Computed values

## Fr2Np3O8(TeO3)2 (P-1, #2)
r2SCAN shifted to the HSE06 gap results
direct absorption onset at α = 1 μm⁻¹: 3.78 eV
calculated optical absorption onset relative to Eg: 0.37 eV
direct absorption onset at α = 10 μm⁻¹: 4.68 eV
α at 589 nm (direct transitions only): 0.00 per μm
theoretical maximum power conversion efficiency of a 0.5 μm thick solar cell from direct absorption: 0.4 %

## RbO2H2F (P-421m, #113)
r2SCAN meta-GGA results
bulk modulus K: 24 GPa

## LaPdCu (P-6m2, #187)
r2SCAN meta-GGA results
elastic shear modulus: 15.6 GPa
elastic modulus: 43.9 GPa
Poisson coefficient: 0.41
crystallographic density Dx: 7.91 g/cm³
incompressibility K: 78.3 GPa
A^U: 1.3

## LiSbF4 (P213, #198)
r2SCAN meta-GGA results
electron band mass: 3.10 m_e

## KMgSb (P4/nmm)
r2SCAN+rVV10 shifted to the HSE06 gap results
static refractive index n(0): 2.69
electronic dielectric constant: 7.22
RI at 589 nm: 3.17
Δn (long-wavelength limit): 0.077
optical birefringence at 589 nm: 0.218
direct absorption onset at α = 1 μm⁻¹: 2.15 eV

## La3GeS2 (P-3m1)
r2SCAN+rVV10 results
EFG Vzz (Ge): 2.96 ×10²¹ V/m²
Ge quadrupolar asymmetry parameter ηQ: 0.00
Ge NQCC (absolute value): 14.0 MHz
highest Ge NQR frequency: 2.34 MHz
EFG Vzz (S): -0.89 ×10²¹ V/m²
S quadrupolar asymmetry parameter ηQ: 0.00

## CoPt2O6 (P-31m, #162)
HSE06 hybrid DFT results
calculated single-spin-channel band gap: 3.25 eV

## Tl2SnCl6 (Fm-3m, #225)
r2SCAN+rVV10 results
EFG Vzz (Tl): 0.00 ×10²¹ V/m²
EFG Vzz (Sn): 0.00 ×10²¹ V/m²
EFG Vzz (Cl): 14.8 ×10²¹ V/m²
Cl quadrupolar asymmetry parameter ηQ: 0.00
Cl NQCC (absolute value): 29.1 MHz
highest Cl NQR frequency: 14.6 MHz

## YO (Fddd, #70)
r2SCAN meta-GGA results
bulk modulus K: 78 GPa

## RuBr3 (Pmmn, #59)
r2SCAN+rVV10 results
ΔE_hull: 0.0 meV per atom
cohesive energy per atom: 3.19 eV per atom
crystallographic density Dx: 5.35 g/cm³
observed: density 5.42 g/cm³ (single crystal, directly measured density)

## SrIrB (Cmce)
r2SCAN meta-GGA results
volume-specific absorption cross-section σ_abs/V of a small sphere in H₂O (400–700 nm): 17 μm²/μm³
volume-specific absorption cross-section σ_abs/V of a small sphere in H₂O (700–1350 nm): 5.9 μm²/μm³

## Rh3Ge2 (Cmcm, #63)
r2SCAN meta-GGA results
imaginary dielectric function ε2 (interband only) at 0.5 eV: 46
imaginary dielectric function ε2 (interband only) at 0.75 eV: 39
imaginary dielectric function ε2 (interband only) at 1 eV: 34
imaginary dielectric function ε2 (interband only) at 1.25 eV: 31
imaginary dielectric function ε2 (interband only) at 1.5 eV: 26
imaginary dielectric function ε2 (interband only) at 2 eV: 21